First-principles data

Compound, Space group, Case, Method, Remark, Result
rutile SnO2, P42/mnm, "Y on Sn's site, charge +1, spin 1, about C2v symmetry, nucleus: Sn with 6 O at 2.00 to 2.16 Å, 2.16 Å from the atom with the most spin, mean of 2 alike", DD-PBE0 on HSE06 geometries, the isotropic part lacks core polarization, isotropic component of the tin-119 hyperfine tensor 62.2 MHz; anisotropic part (A∥ − a)/2 of the ¹¹⁹Sn hyperfine interaction 2.32 MHz
AlN, -, "vacancy-zirconium pair (V_Al–Zr_Al), charge 0, spin 1, about Cs symmetry, nucleus: Al with 4 N at 1.87 to 1.89 Å, 1.89 Å from the atom with the most spin, mean of 2 alike", DFT-HSE06, the isotropic part lacks core polarization, smallest-magnitude principal component of A(²⁷Al) -11.6 MHz; aluminum-27 A-tensor principal value ranked second by magnitude -13.3 MHz; largest-magnitude principal value of the ²⁷Al hyperfine tensor -13.7 MHz
C, Fd-3m, "Zr_C at the (111) intrinsic stacking fault, q = 0, with respect to the same defect in the bulk", r2SCAN (VASP), not checked against measurements; a lower structure may be missing, site energy at 0.3 Å from the fault center (hexagonal stacking) -0.953 eV; site energy at 1.8 Å from the fault center (hexagonal stacking) -0.007 eV; segregation energy in a cubic-stacked layer 2.3 Å from the fault centre -0.655 eV; segregation energy in a cubic-stacked layer 3.9 Å from the fault centre 0.273 eV; segregation energy in a cubic-stacked layer 10.1 Å from the fault centre 0.001 eV
ZrB2, P6/mmm, manganese diffusing interstitially, DFT-r2SCAN, not checked against measurements, "migration energy in the (001) plane 1.62 eV; migration energy for three-dimensional diffusion 1.76 eV; true interstitial energy above the ground-state configuration on a host lattice site 0.76 eV; Em for the direct interstitial mechanism, solute never residing on a host site 0.86 eV"
"pyridine adsorbed on Si(111), with one OH on each top Si atom", -, "molecular adsorption, coverage 0.87 nm⁻²", ωB97M-V//r2SCAN+rVV10, not checked against measurements; an idealized termination, "E_slab+ads − E_slab − E_ads,free -0.64 eV"
decomposition of adsorbed Co(CH2CHCH2)(CO)2 to adsorbed Co(CH2CHCH2)(CO) and adsorbed CO on Co/Si-terminated CoSi2(110), -, -, harmonic transition-state theory on RPBE//rev-vdW-DF2, the saddle is mainly another motion than the bond's breaking, "log10 k_fwd (s⁻¹) at 200 °C 6.3; log10 k_fwd (s⁻¹) at 300 °C 7.4; log10 k_fwd (s⁻¹) at 400 °C 8.2; log10 of the site-normalized backward rate constant in s⁻¹ at unit coverages, 300 °C 3.6"
perovskite SrZrO3 with 6 Hf for Zr in 8 formula units, -, "one quasi-random cell, stress-free, space group P21/m, pseudocubic axes a ≤ b ≤ c, single domain at 0 K and fixed strain", DFT-PBEsol, the same calculation in r2SCAN+rVV10 missed its lab check, mean static relative permittivity 31.6; a-axis static dielectric constant 33.3; static dielectric constant along b 30.6; c-axis static dielectric constant 30.9
amorphous In-Ga-Zn oxide (In:Ga:Zn = 1:2:1), -, "O atom (bonded to 1 In, 1 Ga and 2 Zn; 2.99 Å from the defect) at an O vacancy holding one H (charge +1; as H on metal; the missing O was bonded to 1 In and 2 Ga; nearest metals Ga at 1.6 Å, Ga at 2.8 Å, In at 2.8 Å, In at 2.9 Å and Zn at 3.2 Å)", DFT-r2SCAN, such values missed their lab check; a learned potential made the glass, nuclear quadrupole coupling constant C_Q of ¹⁷O -2.07 MHz; EFG tensor asymmetry 0.88